Calculated properties

Compound & Symmetry & Case & Method & Work function φ [eV] \\
\hline
TiVO$_4$(010) surface & Pc, #7 & 4.6 Å thick film & GGA-PBEsol & 5.17 \\
AuGa & - & (001) film, thickness ≈ 13 Å & GGA-PBE & 4.27 \\